We ran rev-vdW-DF2 on AgBiP2S6 (No. 2) and found that its energy of formation is -0.30 eV/atom.